Simulation summary

| Compound | System | Method | Remark | Result |
|---|---|---|---|---|
| H-terminated Si₀.₅Ge₀.₅(100)-(2×1) (one H per dimer atom) | band of the Ge-H stretch of GeH bonded to Ge and two Si (one mode per cell) at the reacting site after the step Si-H* + MoO2Cl2 → Si-MoO2Cl* + HCl, simulation cell of 1.2 nm² | r²SCAN+rVV10 | one random arrangement of the alloy; the product may have lower forms | mean length of the stretching bonds 1.534 Å; Cartesian force constant between the bond's two atoms (along the bond) 15.5 eV/Å² |
| H/Si(110) (H-capped everywhere but the reacting site) | band of the Ge-H stretch of GeH bonded to three Si (one mode per cell) at the reacting site before the step Cl* + H* → HCl(g) (at two bonded surface atoms (Si-Cl and Ge-H)), simulation cell of 1.3 nm² | rev-vdW-DF2 | - | mean length of the stretching bonds 1.554 Å |